Within r²SCAN, a (011) slab of Rb2BiMoO4(PO4) (space group Ibca) (terminated by Rb over BiO, from the bulk band edges) is found to have an electron affinity of 1.62 eV.

Within r2SCAN+rVV10 with HSE06 band edges, a Sb-on-Se antisite in CdGaSbSe (space group R3m) (at the allowed chemical potentials that minimize its formation energy) is found to have a defect formation energy of the 0 charge state for E_F at the valence band edge of 0.86 eV and a defect formation energy of the -1 charge state for E_F at the valence band edge of 0.89 eV.

Sm incorporated on the Ca sublattice in CaInF5 (space group C2/c) was studied in r2SCAN with HSE06 band edges, where its full width at half maximum of the emission band at 300 K for hole capture at charge 0 equals 0.90 eV.

MgHfN2 (space group R-3m) was studied in r²SCAN, where its shortest Hf–N distance equals 2.20 Å and its shortest Mg–N distance equals 2.28 Å.